First-principles data

r²SCAN+rVV10 run on C32H34N2O2S2 in P-1 finished: distance to the next valence band = 0.65 eV